Simulation summary

Task: estimate the B1WC result for RuAl3 (P4_2/mnm).
Answer: onset of strong absorption (10 per μm) 1.730 eV, reflectance at 589 nm 42.28 %, refractive index at 589 nm 4.495, extinction coefficient at 589 nm 0.980, refractive index at 193 nm 1.719 and extinction coefficient at 193 nm 2.851

Measurements on SnSe (orthorhombic distorted rock salt, Pnma) find a refractive index of 3.9 (300 K).
Q: What does rev-vdW-DF2 give for SnSe (P2_1/m)?
A: The onset of strong absorption (10 per μm) is 0.980 eV, the reflectance at 589 nm is 57.89 %, the refractive index at 589 nm is 4.593, the extinction coefficient at 589 nm is 3.514, the refractive index at 193 nm is 0.946 and the extinction coefficient at 193 nm is 1.662.

Task: estimate the HSE06 result for Ca3NiMnO6 (R-3c) (remark: not the ground state).
Answer: onset of strong absorption (10 per μm) 4.889 eV, reflectance at 589 nm 12.15 %, refractive index at 589 nm 2.070, extinction coefficient at 589 nm 0.000, refractive index at 193 nm 2.126 and extinction coefficient at 193 nm 0.799

Q: What does sX-LDA give for PdPtSi2S6 (Cm)?
A: The onset of strong absorption (10 per μm) is 2.984 eV, the reflectance at 589 nm is 23.00 %, the refractive index at 589 nm is 2.843, the extinction coefficient at 589 nm is 0.000, the refractive index at 193 nm is 2.590 and the extinction coefficient at 193 nm is 1.129.